{"compound": "BaGaAlSe4", "space_group": "P4/nbm, No. 125", "system": "-0.75% biaxial strain in the (001) plane", "method": "r2SCANh", "calculated minimum direct band gap [eV]": 3.212}
{"compound": "MgO", "space_group": "P3m1", "system": "+1.2% shear strain between [1-100] and [11-20]", "method": "GGA-PBEsol", "strain energy E_s [meV atom⁻¹]": 0.232, "shearing stress (τ) [GPa]": 0.520}